Formula  Space group  Functional  Maximum ρλ over the transport axes [×10⁻¹⁶ Ω m²]
Ir2CuInB  P4/mmm  DFT (r2SCAN)  26.4
monoclinic V8CrMn2  #12  DFT (r2SCAN)  14.8